[r2SCAN] amorphous 2:3:1 indium-gallium-zinc oxide, O atom (bonded to 2 In and 1 Ga; 3.50 Å from the defect) at interstitial H (charge +1; as a hydroxyl; nearest metals Ga at 2.4 Å, Ga at 2.5 Å, Ga at 3.2 Å, Ga at 3.2 Å and In at 3.5 Å) (remark: not checked against measurements; a learned potential made the glass; includes a lasting rearrangement of the glass; without the cell's charged background, about 0.2 eV higher per unit of positive charge; with the core hole its sign may differ): O 1s binding energy shift in the initial-state approximation, relative to the O mean in the pristine film = 0.48 eV, O 1s binding energy shift in the initial-state approximation, relative to the same atom without the defect = 0.13 eV
[r2SCAN] amorphous 4:1:1 indium-gallium-zinc oxide, O atom (bonded to 3 In and 1 Zn; 2.39 Å from the defect) at two interstitial H from a split H2 (charge 0; as one H on metal and a hydroxyl; the metals nearest to either H are In at 1.8 Å, In at 2.6 Å, In at 2.6 Å, In at 2.6 Å and In at 2.7 Å) (remark: not checked against measurements; a learned potential made the glass; with the core hole its sign may differ): O 1s binding energy shift in the initial-state approximation, relative to the O mean in the pristine film = -0.12 eV, O 1s binding energy shift in the initial-state approximation, relative to the same atom without the defect = 0.04 eV